Calculated properties

HSE06@PBE run on Zr4SSe7, sheet, +1.5% biaxial strain in its plane finished: ionization potential = 6.26 eV
PBEsol run on MnBiSbSe₄, 2D sheet finished: ionization potential = 5.05 eV